formula	case	functional	remark	log10 of the net rate per site in s⁻¹, ignoring competing reactions (150 °C)	log10 of the net rate per site in s⁻¹, ignoring competing reactions (250 °C)	log10 of the net rate per site in s⁻¹, ignoring competing reactions (350 °C)
methylated amorphous SiO2 as a model for SiOCH, with 2.8 Si–CH3 nm⁻² and 1.4 OH nm⁻²	reaction [C4H9O3P]H* + RuCp2 → [C4H9O3P]Ru(C5H5)* + CpH (RuCp2 = bis(cyclopentadienyl)ruthenium) at a full inhibitor layer of butylphosphonic acid (bound by BuPO3H2 + OH* → PC4H10O3* + H2O; 0.7 per nm²), 1.45 nm² surface unit cell, gas-phase pressure of 10 Pa	transition-state theory on rev-vdW-DF2//r2SCAN+rVV10	not checked against measurements; one patch of a glass that a learned potential made; the slab may have a lower form; with estimated vibrations	-16.5	-13.4	-11.3